Simulation summary

Formula  Theory  Longest distance from Ni to its first shell of neighbours [Å]
CrB-type nickel monoboride  GGA-PBEsol  2.151